According to PET-OMAD-S (machine-learned potential), Li2SiSSe2 (space group Cmc21) (remark: without LO-TO splitting) has a highest-frequency Γ mode without LO–TO splitting of 472 cm^-1. According to SevenNet-0 (machine-learned potential), Al₂BiLaO₆ (space group Imm2) (under uniaxial strain of +1.5% in the [100] direction) (remark: without LO-TO splitting) has a highest-frequency Γ mode without LO–TO splitting of 716 cm^-1. At the DFT-r2SCAN level, AlLuO₃ (space group R-3c) (cell parameters taken from LaAlO₃) (remark: without LO-TO splitting) shows a highest-frequency Γ mode without LO–TO splitting of 670 cm^-1. According to DFT-HSE06, CsKCdO2 (space group C2/m) (remark: without LO-TO splitting) has a highest-frequency Γ mode without LO–TO splitting of 444 cm^-1.